Computed values

GeSb2Se4, substitutional Te impurity at the Se site (TeSe) (site 4 of 4) in a sheet, 1/16 substitution by vdW-DF-C09 (remark: doubtful) => ionization potential 4.74 eV
tetragonal Pd5InP in P4/mmm, no. 123 by DFT-PBEsol => density of states within about 0.4 eV of the Fermi level 0.200 states/eV per atom
In2AsP in P3m1, Cd substituting for In (next to 1 As and 3 P), 1 in 18 by mBJ => theoretical widest gap near the Fermi level 1.018 eV, theoretical gap between filled and empty levels 0.000 eV
trigonal SnPtSe4 in P-3m1, no. 164, substitutional Ga impurity at the Sn site (GaSn), 1/4 substitution by rVV10 => substitution energy -0.04 eV
Pb2Ti2O5S in Amm2 by SevenNet-0 (machine-learned potential) => bulk modulus 62 GPa
trigonal SnGe2Se2Te in P3m1, no. 156 by DFT-PBE => volume 26.6 Å³/atom
rhombohedral Sb in R-3m, no. 166, (11-20) surface, d_slab = 8.7 Å by DFT-PBEsol => density of states within about 0.2 eV of the Fermi level 0.240 states/eV per atom
InGaN2 in R3m, (11-20) surface, 6.8 Å film by PW91 => electron affinity 4.42 eV